DFT results

r2SCAN run on zinc ruthenium nitride ZnRuN2 [I-42d] finished: net magnetization = 0.00 μ_B/atom
r2SCAN run on yttrium oxide Y3O [P6322] finished: net magnetization = 0.00 μ_B/atom